1. γ-In2S3 (No. 164): the RPA on formation and cohesion (on PBEsol's orbitals) cohesive energy by the RPA 3.22 eV per atom; vs expt.: In2S3 (I41/amd): cohesive energy 3.45 eV per atom (heats of formation)
2. rock-salt ScAs (No. 225): the RPA on formation and cohesion (on PBEsol's orbitals) cohesive energy by the RPA 4.69 eV per atom; vs expt.: cohesive energy 945 kJ/mol (heats of formation)